DFT results

With PBEsol on HSE06 geometries, we obtain for the model's only O atom bonded to two Ga and two Zn in the amorphous InGaZn4O7 in a stack of bilayer of a-Al₂O₃ on top of a-InGaZn₄O₇ (remark: atoms' shifts narrowly missed their lab check; one small model of the interface) an initial-state O 1s chemical shift referenced to the mean peak position inside the amorphous InGaZn₄O₇ layer of 0.45 eV.
Calculations on interstitial H in amorphous In-Zn oxide (In:Zn = 1:5) with r²SCAN (remark: a learned potential made the glass; not checked against measurements; the RPA puts such levels lower in energy) yield a standard deviation across defect sites of the +1/-1 thermodynamic transition level (non-hydride configurations excluded at charge -1) of 0.23 eV.
Calculations on the gas-phase reaction Ca(acnac)2 → Ca(acnac) + acnac (acnac: 4-methylamino-3-penten-2-onato) with ωB97M(2)//PBE0-D3(BJ) (remark: not checked against measurements) yield a bond dissociation enthalpy, ΔH_298 of 462.4 kJ mol⁻¹.
Calculations on SiBr4 adsorbed on bare Co(0001) (coverage 1.19 per nm², reacted: split into SiBr (on Co) and 3 × Br (on Co), 3 Br-Si bonds opened) with r2SCAN+rVV10 (remark: this method missed its lab check; other products may be lower) yield a reactive chemisorption energy, gas-phase reference (negative = exothermic) of -4.46 eV.
Calculations on the conversion of adsorbed Mo(NH)Br to adsorbed Mo(HBr)N on Mo/N-terminated β-Mo₂N(001) with rev-vdW-DF2 (remark: this method missed its lab check; a lower path, on which other bonds change too, may exist; only an estimate, as no saddle converged) yield an energy barrier for the surface reaction from the adsorbed initial state of 2.70 eV.
With r2SCAN+rVV10, we obtain for monoclinic (P21/c) Hf0.5Zr0.5O2 with La on 12.5% of the cation sites and Ta on 12.5% of the cation sites (stress-free, one quasi-random Hf12Zr12La4Ta4O64 cell) a mass density of 8.093 g/cm^3 and an effective polar phonon wavenumber of 317 cm-1.
Calculations on the band of the Si-Si stretch of SiH3 bonded to Si (mixed with the Ge-Si stretch of SiH2 bonded to Ge and Si; one mode per cell) at the reacting site after the step Si2H6(g) → Si2H5* + H* (at two bonded surface atoms (bare Ge and bare Ge)) on otherwise H-covered Si(110) (1.3 nm² cell) with GGA-PBEsol (remark: not checked against measurements; the product may have lower forms; rough, from few k-points) yield a per-cell infrared absorption intensity summed over x and y in the surface plane of 3.9 km/mol.
Calculations on a Si atom (in H5Si2; bonded to 2 H and Si, and to O of the surface) of reacted Si2H6 (split into H5Si2 (on O) and H (on Si)) on dried amorphous SiO2, with strained, exposed Si and 1.4 free OH per nm² (coverage 0.69 per nm²) with r2SCAN ΔSCF on r2SCAN+rVV10 geometries (remark: not checked against measurements; one small patch, and a learned potential made the glass; the surface is metastable, as it has a lower form; other products may be lower) yield a Si 2p3/2 CLS vs. the Si site with 3 H and one Si as bonded neighbors in gas-phase Si₂H₆ of 0.09 eV, a Si 2p3/2 chemical shift in the initial-state approximation, referenced to silicon bonded to 3 H and one Si in the free Si₂H₆ molecule of 0.79 eV and a final-state contribution to the Si 2p3/2 core-level shift relative to Si bonded to 3 H and Si in gas-phase Si₂H₆ of -0.70 eV.
With r2SCAN-D4//ωB97X-D3(BJ), we obtain for an intermediate in the gas-phase exchange of ligands between ScBr₃ and Zn(C₂H₅)₂ to give Sc(C₂H₅)Br₂ and Zn(C₂H₅)Br (singlet, with both the old and the new bonds, off the path) (remark: not checked against measurements) an enthalpy relative to the separated reactants at 298 K of -130.3 kJ mol⁻¹.
Calculations on a Si dangling bond (backed by three Si, a centre of the Pb family) near the interface of SiO2 on Si(110) (0.9 Å into the Si from interface 1, total charge 0, reaction: Si• + NH3 → Si-NH2 + H) with r²SCAN (remark: one path at one site in one model; the released atom ends up bonded, not free; an end point may not be fully relaxed; more than one step, with one saddle converged; the path dips below its start; not checked against measurements) yield a forward activation energy of 0.81 eV.
Calculations on the reaction MoO2Cl2 → MoO2Cl* + Cl* at a full inhibitor layer of butylphosphonic acid (bound by BuPO3H2 → PC4H10O3* + ½ H2; 5.4 per nm²) on clean (111) facet of Cu (1.48 nm² cell, gas at 10 Pa) with transition-state theory on r2SCAN+rVV10 (remark: not checked against measurements; from a constrained structure, not a true saddle; includes a rearrangement of the surface; the inhibitors move aside, over an unknown barrier; the product can fall back, so it assumes a further step that takes 1 s; the top may be a constrained point on the way into the layer; with estimated vibrations) yield a common logarithm of the net per-site reaction rate in s⁻¹ at 250 °C, competition from other reactions ignored of -15.9, a common logarithm of the net per-site reaction rate in s⁻¹ at 400 °C, competition from other reactions ignored of -15.1 and a common logarithm of the net per-site reaction rate in s⁻¹ at 550 °C, competition from other reactions ignored of -14.6.
With rev-vdW-DF2, we obtain for CH3CC adsorbed on Ni(111) a net Bader charge of the adsorbate of -0.61 e, a Δφ on adsorption at 0.85 nm² per adsorbate of -0.52 eV and a largest harmonic frequency of the adsorbed species of 3014 cm-1.